Crystal, Space group, Functional, Result
cubic LiPd6In8, #221, DFT (r2SCAN), net magnetization 0.00 μB/atom
BaRh2Ga2, I4/mmm, DFT (r2SCAN), crystallographic density Dx 7.73 g/cm³; energy above the convex hull of competing phases 37 meV/atom; cohesive energy per atom 4.43 eV/atom; total density of states (TDOS) at EF 0.29 per eV per atom